Simulation summary

Formula, Symmetry, System, Method, Remark, Average electron effective mass [m₀], expt.
orthorhombic InS, Pnnm, "+3% strain along the [100] axis, no transverse cell relaxation", TASK, -, 0.80, "unstrained InS (orthorhombic, Pnnm): electron mass 0.4 m_e"
triclinic C₁₆H₂₂S₈, P1̄, -, PBEsol+D3(BJ), -, 1.88, -
tetragonal CSe₂, P4₂/mnm, -, rVV10, doubtful, 0.82, -
orthorhombic ThSeF₂, Pmmn, at the lattice parameters of ThSF₂, SCAN, doubtful, 2.14, -
CsCl-type CsBr, -, -, MS0, -, 0.34, -
Ba2ZnMoO6, Fm-3m, -, DFT-HSE06, -, 1.36, -
Ba2MgSe2F2, P-4m2, -, GLLB-SC, -, 0.40, -
hexagonal ordered Mg₀.₂Hg₀.₈S, P6₃mc, -, DFT-r2SCAN, doubtful: the gap is so narrow that the bands may be inverted, 0.05, -
monoclinic C₆H₁₄N₈NiO₂, P2₁/c, external pressure of 2 GPa, rVV10, -, 1.60, -
cubic CsTaCl₆, F4̄3m, -, DFT-PBEsol, doubtful, 1.83, -
C14H14Cl2ZnN2O, P-1, on the lattice of C14H14Cl2HgN2O, DFT (LDA), doubtful, 6.86, -
SiH3F, P21/c, +1.5% shear strain between [001] and [010], DFT (LDA), -, 1.10, -